First-principles data

ThS2Br2 (No. 12) / r2SCAN + spin-orbit coupling / VB spin splitting 0.00 meV / spin-splitting coefficient αVB 0.00 eV Å / conduction-band spin splitting 0.00 meV / spin-splitting coefficient α for conduction electrons 0.00 eV Å
AuKSe2 (No. 127) / r2SCAN + spin-orbit coupling / VB spin splitting 0.00 meV / spin-splitting coefficient αVB 0.00 eV Å / conduction-band spin splitting 0.00 meV / spin-splitting coefficient α for conduction electrons 0.00 eV Å
KPaI6 (C2/m) / r2SCAN + spin-orbit coupling / VB spin splitting 0.00 meV / spin-splitting coefficient αVB 0.00 eV Å / conduction-band spin splitting 0.00 meV / spin-splitting coefficient α for conduction electrons 0.00 eV Å
GaAg2YS4 (No. 1) / r2SCAN + spin-orbit coupling / VB spin splitting 0.00 meV / spin-splitting coefficient αVB 0.05 eV Å / conduction-band spin splitting 0.00 meV
Zn5Te4Se (No. 156) / r2SCAN + spin-orbit coupling / VB spin splitting 0.00 meV / conduction-band spin splitting 0.00 meV / spin-splitting coefficient α for conduction electrons 0.08 eV Å
langasite-type calcium tantalum aluminum silicate / r2SCAN + spin-orbit coupling / VB spin splitting 11 meV / conduction-band spin splitting 1 meV
SnGe3Te4 (No. 160) / r2SCAN + spin-orbit coupling / VB spin splitting 4 meV / spin-splitting coefficient αVB 0.42 eV Å / conduction-band spin splitting 21 meV
Lu4Te4O26S4 (No. 2) / r2SCAN + spin-orbit coupling / VB spin splitting 0.00 meV / spin-splitting coefficient αVB 0.00 eV Å / conduction-band spin splitting 0.00 meV / spin-splitting coefficient α for conduction electrons 0.00 eV Å
C17H19NO2 (No. 4) / r2SCAN + spin-orbit coupling / VB spin splitting 0.00 meV / conduction-band spin splitting 0.00 meV
Ga2PbS4 (No. 70) / r2SCAN + spin-orbit coupling / VB spin splitting 0.00 meV / spin-splitting coefficient αVB 0.00 eV Å / conduction-band spin splitting 0.00 meV / spin-splitting coefficient α for conduction electrons 0.00 eV Å
La3CsF10 (No. 225) / r2SCAN + spin-orbit coupling / VB spin splitting 0.00 meV / spin-splitting coefficient αVB 0.00 eV Å / conduction-band spin splitting 0.00 meV / spin-splitting coefficient α for conduction electrons 0.00 eV Å
Li12Na2KRbSi4O16 (No. 87) / r2SCAN + spin-orbit coupling / VB spin splitting 0.00 meV / spin-splitting coefficient αVB 0.00 eV Å / conduction-band spin splitting 0.00 meV / spin-splitting coefficient α for conduction electrons 0.00 eV Å
Ba3CrO6 (Cmc21) / r2SCAN + spin-orbit coupling / VB spin splitting 0.00 meV / conduction-band spin splitting 0.00 meV
Al2(HPO3)3·4H2O (P21) / r2SCAN + spin-orbit coupling / VB spin splitting 0.00 meV / conduction-band spin splitting 0.00 meV
C2H9NO6P2 (No. 2) / r2SCAN + spin-orbit coupling / VB spin splitting 0.00 meV / spin-splitting coefficient αVB 0.00 eV Å / conduction-band spin splitting 0.00 meV / spin-splitting coefficient α for conduction electrons 0.00 eV Å
PdTl2I2Cl4 (No. 12) / r2SCAN + spin-orbit coupling / VB spin splitting 0.00 meV / spin-splitting coefficient αVB 0.00 eV Å / conduction-band spin splitting 0.00 meV / spin-splitting coefficient α for conduction electrons 0.00 eV Å